Simulation summary

compound  space group  case  functional  result
ordered Sn0.5Ge0.5Te  R3m, no. 160  temperature: 300, bands: hse06, carriers: electrons, doping: 19  AMSET without the carriers' screening of phonons (r2SCAN's bands fitted to HSE06's, without spin-orbit coupling)  n-type Seebeck coefficient S (10¹⁹ cm⁻³, 300 K, AMSET) -231 uV/K
NaLaZr2N4  R-3m  temperature: 300, bands: hse06, carriers: electrons, doping: 19  AMSET without the carriers' screening of phonons (r2SCAN's bands fitted to HSE06's, with spin-orbit coupling)  n-type Seebeck coefficient S (10¹⁹ cm⁻³, 300 K, AMSET) -339 uV/K; peak n-type thermoelectric power factor S²σ at 300 K from AMSET 10.3 μW/(cm K²); AMSET power factor at 300 K and optimal electron doping along the most favourable axis 12.2 μW/(cm K²); ratio of the maximum n-type power factor along the best axis to the worst-axis power factor at the same carrier concentration (AMSET, 300 K) 1.9; maximum figure of merit zT under electron doping at 300 K using an assumed lattice thermal conductivity 0.29